First-principles data

crystal, space group, system, functional, remark, computed band gap [eV]
Pb6STe5, C2/m, -, r²SCAN, -, 1.02
C2H4P4, Cc, -, HSE06+D3, -, 3.09
Ti3Te4, R-3, "+2% biaxial strain in the (0001) plane, other dimensions held", r²SCAN+D3(BJ)-ATM, -, 0.00
Pb2Hf7O16, R-3, -, MN12-SX, -, 4.50
Yb2FeH6, Fm-3m, -, optPBE-vdW, 4f levels left out, 1.54
Li4OBr2, I4/mmm, +2% biaxial strain in the (110) plane, r²SCANh, -, 6.03
V6MoFe, Pm-3, -, HSE06, -, 0.00
Cs2Te5, C2/m, -, HSE06, -, 1.24